Computed values

With PBEsol at r2SCAN's lattice, we obtain for a defect pair of Y-site Al and O-site F in cubic Y2O3 in Ia-3, #206 (C1-symmetric defect with net charge 0) a mean separation of the defect's aluminum atom from 4 neighbouring oxygen atoms of 1.868 Å and a mean separation of the defect's fluorine atom from 2 neighbouring yttrium atoms of 2.272 Å.